DFT results

Q: What does r2SCAN give for an O atom (bonded to 1 Ga and 3 Zn; 2.99 Å from the defect) at interstitial H (charge -1; as H on metal; nearest metals Ga at 1.6 Å, Zn at 1.8 Å, Zn at 2.8 Å, Ga at 2.9 Å and Ga at 2.9 Å) in amorphous oxide of Ga and Zn in the atomic ratio 1:2 (remark: such values missed their lab check; a learned potential made the glass; usually not the lowest form at this charge)?
A: The ¹⁷O quadrupolar coupling constant C_Q is -2.42 MHz and the EFG tensor asymmetry is 0.83.

Q: What does DD-PBE0 on HSE06 geometries give for Al replacing Si (AlSi) in sinoite (disilicon dinitride oxide) (charge +1, spin 1, about C1 symmetry, nucleus: O with 2 Si at 1.60 to 1.64 Å, 2.65 Å from the atom with the most spin, mean of 2 alike)?
A: The ¹⁷O hyperfine coupling (A_xx + A_yy + A_zz)/3 is -6.07 MHz, the ¹⁷O axial hyperfine parameter b with A∥ = a + 2b is -2.44 MHz, the ¹⁷O quadrupole coupling constant is -5.20 MHz and the local spin population from Voronoi analysis is 0.025 electrons.

Task: estimate the LAK on r2SCAN geometries result for a Ga atom (bonded to 4 O at 1.80 to 1.92 Å) (the higher in coupling of 2 such) in amorphous In-Ga oxide (In:Ga = 3:1) (defect-free, quenched sample 3) (remark: such values missed their lab check; a learned potential made the glass).
Answer: ⁷¹Ga NMR quadrupolar coupling parameter C_Q 21.1 MHz

Task: estimate the r2SCAN + Landauer transport result for the Σ29 (520)[001] symmetric tilt grain boundary in fluorite NiSi2 (remark: this method missed its lab check on pure metals' clean boundaries; a lower structure may exist; may not be converged).
Answer: resistance–area product (RA) 4.13 fΩ m², electron reflection coefficient R (mean) 68.6 % and Landauer conductance divided by cross-sectional area 0.1660 ×10¹⁵ S/m²

Task: estimate the optB88-vdW//rev-vdW-DF2 result for the reaction dmpd* → CH3C(CH2)CC(CH2)CH3* + H* on Ru(10-11) (dmpd: 2,4-dimethylpentadienyl) (remark: not checked against measurements).
Answer: reaction energy with each species adsorbed separately -0.39 eV

Q: What does r2SCAN-D4//ωB97X-D3(BJ) give for the gas-phase ion-pair formation e⁻ + GaMe2(SiMe3) → GaMe(SiMe3)⁺ + CH3⁻ + e⁻ (remark: not checked against measurements)?
A: The thermochemical threshold at 0 K is 8.54 eV.

Task: estimate the ωB97X-D3(BJ) result for gaseous CrOF2⁺ (doublet, cation of: difluorooxochromium).
Answer: ZPVE 0.230 eV

Task: estimate the HSE06-D3(BJ)//r2SCAN+rVV10 result for the reaction Mo(CO)6 → Mo(CO)5* + CO at a full inhibitor layer of 2,2,6,6-tetramethyl-3,5-heptanedione (enol) (bound by Hthd + OH* → C11H19O2* + H2O; 1.8 per nm²) on amorphous Al2O3 film surface with an areal OH density of 7.2/nm² (1.11 nm² periodic slab model) (remark: not checked against measurements; a structure isn't fully relaxed; from a constrained structure, not a true saddle; one patch of a glass that a learned potential made; the slab has a lower form).
Answer: transition-state energy relative to the separated reactants 4.63 eV and energy barrier with respect to the adsorbed state 5.06 eV

Task: estimate the rev-vdW-DF2 with HSE06 band edges result for Ni on Al's site in YAG (Y3Al5O12) (space group Ia-3d) (on the 16a site with 6 O neighbours at a mean 1.92 Å, with the pure elements as reservoirs) (remark: not checked against measurements).
Answer: formation energy ΔE_f with the Fermi level at the center of the bandgap 6.45 eV and q minimizing the formation energy E_f(q) at E_F = E_g/2 above the VBM -1 e

Task: estimate the r2SCAN ΔSCF on r2SCAN+rVV10 geometries result for an N atom (bonded to 2 C and Ti; N-C 1.45 Å, N-Ti 1.99 Å) of intact adsorbed Ti(NMe2)4 on clean RuAl(110) surface (adsorption density 1.00 nm⁻²) (remark: its lab check passed, but had no case like this; the hole is probably overscreened in this small cell; a charge-transfer final state, so the main line may lie higher).
Answer: N 1s core-level binding energy relative to E_F (calibrated against one experimental peak) 397.67 eV

Task: estimate the r2SCAN+rVV10 result for W(CO)6 adsorbed on bare CoSi2(111), ending in a Si-Co-Si trilayer (coverage 0.91 per nm², intact) (remark: partly dissociated, with a bond stretched by over 18%; at best metastable, as a reacted form is lower in r2SCAN+rVV10).
Answer: shortest bond length between an W atom of the adsorbate and an Si atom of the surface 2.60 Å, shortest bond length between an C atom of the adsorbate and an Si atom of the surface 1.97 Å, shortest bond length between an C atom of the adsorbate and an Co atom of the surface 1.81 Å, shortest bond length between an O atom of the adsorbate and an Si atom of the surface 1.75 Å, largest W-C bond length change, adsorbed minus free molecule 0.470 Å and largest C-O bond length change, adsorbed minus free molecule 0.247 Å

Q: What does HISS give for O vacancy close to the GaN(0001)/Al2O3 interface (1.7 Å deep in a-Al2O3 on N-face GaN (000-1), interface 2, 3 Al neighbours) (remark: one site in one model; a metastable level in HSE06; a lower structure may be missing; the same calculation in HSE06 missed its lab check)?
A: The (+2/+1) charge transition level above the VBM of GaN is 3.06 eV.

Task: estimate the CCSD(T)//ωB97X-D3(BJ) result for electron-impact ion-pair formation from gas-phase CF3OO yielding CF3⁺ and O2⁻ (parent molecule: trifluoromethylperoxyl radical) (remark: not checked against measurements).
Answer: thermochemical threshold at 0 K 10.32 eV

Task: estimate the LDA result for perovskite CaTiO3 with 1 Ti for Ca and 1 Ca vacancy in 8 formula units (lowest arrangement found, stress-free, space group Pmm2, pseudocubic axes a ≤ b ≤ c) (remark: the same calculation in r2SCAN+rVV10 missed its lab check; the cell is polar, so this may be a frozen ferroelectric's response).
Answer: ω_soft (E ∥ a) 37 cm^-1, soft-mode frequency ω_s in the b direction 81 cm^-1, soft phonon frequency for polarization along c 191 cm^-1, soft-mode dielectric strength normalised to the sum over all polar phonons (E ∥ a) 0.71, soft-mode fraction of the ionic dielectric tensor component ε_ion,bb 0.12 and soft-mode fraction of the ionic dielectric constant along c 0.12

Q: What does transition-state theory on CCSD(T)//PBE0-D3(BJ) give for the gas-phase reaction CoCp(CO)2 + H2O → Co(OH)(CO)2 + CpH (remark: not checked against measurements; the saddle lies below the separated products; a ground state's spin is unsure; a large T1 diagnostic; the products need a change of spin; the barrier from the reactants' complex may be much higher)?
A: The log10(k_obs/s⁻¹) under pseudo-first-order conditions, 100 Pa co-reactant, 200 °C is -17.4, the log10(k_obs/s⁻¹) under pseudo-first-order conditions, 100 Pa co-reactant, 300 °C is -13.9 and the log10(k_obs/s⁻¹) under pseudo-first-order conditions, 100 Pa co-reactant, 400 °C is -11.5.

Task: estimate the PBE0-D3(BJ)/SMD//B3LYP-D4 with no outer waters result for the aqueous conversion of [Mg(C2H4O7P2)(H2O)4]²⁻ (octahedral, singlet, ligand bound by 2 phosphoryl O, protonated at alcohol O) to [Mg(C2H5O7P2)(OH)(H2O)]²⁻ (tetrahedral, singlet, ligand bound by 2 phosphoryl O, protonated at alcohol O and phosphoryl O) (balanced by liquid water; ligand, in any protonation state: 1-hydroxyethane-1,1-diphosphonate) (remark: not checked against measurements).
Answer: ΔG° at 25 °C 19.7 kJ/mol